First-principles data

## ZnGa2GeN4 (Pmn21), temperature: 600, bands: hse06, carriers: holes, doping: 19
perturbation theory (r2SCAN) results
electronic dielectric constant supplied to AMSET: 5.5

## K2In2Te3 (C2/m)
r2SCAN+rVV10 results
magnetic moment: 0.00 μB per atom

## rhombohedral LuScN2 (R-3m)
HSE06 results
magnetic moment: 0.00 μB per atom

## orthorhombic Sc4GeS2 (Pnma)
r2SCAN results
intermediate principal plasma energy normalized to the largest: 0.55
planar-surface α_s: 52 %
visible light transmittance of a film 10 nm thick: 39 %
−ε′/ε″ (633 nm): 0.00
R(633 nm): 36 %
reflectance difference between polarizations at 633 nm: 4 points

## monoclinic ScSe2 (C2/m)
HSE06 results
theoretical smallest valence-to-conduction band separation at the same k-point: 1.70 eV

## Y2VO4(AsO4) (I-4m2)
r2SCAN+U results
formation energy: -2.97 eV atom⁻¹

## Rb2Sb3Te6 (C2/m)
Eliashberg theory (on r2SCAN's linear response, with PBEsol's spin-orbit correction) results
electronic heat capacity coefficient calculated with r2SCAN, after any correction for spin-orbit interaction: 16.17 mJ/(mol K²)
r2SCAN superconducting critical temperature from the anisotropic Eliashberg equations with any spin–orbit coupling (SOC) correction applied: 0.0 K
electron-phonon coupling parameter λ_el-ph: 0.38
superconducting transition temperature from isotropic Eliashberg theory: 0.0 K
electron–phonon coupling constant times mean square phonon energy (r2SCAN, including any spin–orbit correction): 33 meV²
α²F-weighted log-average phonon energy from r2SCAN, including any correction for SOC: 7.2 meV

## Ni5Ge3 (C2/c)
r2SCAN results
cell volume per atom: 12.1 Å³ per atom

## trigonal SrBi2O6 (P-31m)
r2SCAN results
highest Γ-point phonon frequency without LO–TO splitting: 577 cm^-1
fraction of the total IR intensity in the strongest line: 57 %
band strength A of the most intense infrared absorption: 3024 km/mol per formula unit
summed intensity of all IR-active modes per unit volume: 36.99 km/mol per Å³
ν (strongest IR line): 440 cm^-1

## Zr2CuSi4 (Cmcm), (151) surface
r2SCAN+rVV10 results
specific surface energy: 2.01 J m⁻²

## Bi2OSe2 (C2/m)
perturbation theory (r2SCAN) results
electronic dielectric constant supplied to AMSET: 10.0

## orthorhombic Lu3TaO7 (C2221)
Meep, on r2SCAN with the gap of HSE06 results
metalens zone efficiency at 365 nm: 63.2 %

## orthorhombic CaFe6Ga6 (Immm)
r2SCAN results
shear modulus G: 67 GPa
elastic modulus: 167 GPa

## tetragonal Cs2MgSnTe4 (I-42m)
r2SCAN+rVV10 results
density: 4.93 g cm⁻³
formation energy ΔE_cp relative to the most competing phases: -18 meV per atom
cohesive energy of the solid: 3.06 eV atom⁻¹

## NaCl-type hafnium carbide(100) slab
r2SCAN results
specific surface energy: 1.86 J m⁻²
lab value: HfC (phase not stated): mean surface energy = 1.825 J/m² (1773 K, multiphase equilibrium)

## monoclinic Cd2ZnSe3 (Cc)
r2SCAN's bands fitted to HSE06's (with spin-orbit coupling) results
HSE06+SOC band gap of the bands used: 1.62 eV